| compound | space group | system | functional | remark | defect formation energy with EF halfway between the VBM and CBM [eV] |
|---|---|---|---|---|---|
| KAgO | I4/mmm, no. 139 | silver antisite on the potassium site (AgK), growth conditions giving the lowest defect formation energy | r2SCAN with HSE06 band edges | - | 0.98 |
| CdGa4P4S | R3m, no. 160 | phosphorus monovacancy (VP), at (0, 0, 0.05) on Wyckoff site 3a, growth optimized to form this defect | r2SCAN with HSE06 band edges | further charges may be stable | 2.33 |
| rhombohedral DyOF | - | hafnium atom occupying a dysprosium lattice site (HfDy), growth conditions giving the lowest defect formation energy | r2SCAN with HSE06 band edges | - | -0.92 |
| CaP2O6 | Cc, no. 9 | carbon atom occupying an oxygen lattice site (CO), at (0.11, 0.1, 0.54) on Wyckoff site 4a, growth optimized to form this defect | r2SCAN with HSE06 band edges | - | 4.00 |